formula & case & method & remark & adsorption energy per HCl relative to the bare film (negative if favorable) [eV] \\
\hline
freestanding (001)-oriented ZrO2 thin film 6 cation layers thick, cut from the ferroelectric orthorhombic Pca2_1 phase & [001] polar axis, two-sided HCl adsorption, 1 per side per 27 Å² cell, sides defined by the as-cut polarization & HSE06 on r2SCAN+rVV10 geometries & not checked against measurements; the film left that phase as it relaxed, and what it became depends on the search; rough, as the bare film leaves this phase & -1.529 \\